First-principles data

orthorhombic Ba1 O3 Sn1 (space group Imma), started as Pnma | PBEsol | energy relative to the Imma structure: 0.13 meV/atom
fluorite-type SiO2 (space group Fm-3m) | LDA (remark: doubtful: it includes the strain energy of another functional's geometry) | energy relative to the Imma structure: 850.8 meV/atom
rhombohedral Mg1 O4 Sn2 (space group R3m) | r2SCAN (remark: doubtful: it includes the strain energy of another functional's geometry) | energy relative to the Imma structure: 153.5 meV/atom
orthorhombic F2 Mg1 (space group Imma), started as C2/m | PET-MAD-S 1.6 (machine-learned potential) | energy relative to the Imma structure: 0.00 meV/atom
tetragonal SrSnO3 (space group I4/mcm) | rigid-ion Morse (force field) | energy relative to the Imma structure: 0.13 meV/atom
ilmenite CdTiO3 (space group R-3) | PBEsol | energy relative to the Imma structure: -40.46 meV/atom
tetragonal Hf1 O3 Pb1 (space group I4/mcm) | SevenNet-l3i5 (machine-learned potential) | energy relative to the Imma structure: 4.32 meV/atom